| compound | symmetry | theory | lattice parameter along the a axis [Å] | c lattice constant [Å] | observed |
|---|---|---|---|---|---|
| tantalum arsenide (TaAs) | I4<sub>1</sub>md | r2SCAN meta-GGA | 3.441 | 11.73 | a = 3.435, c = 11.641 Å (body-centered tetragonal) |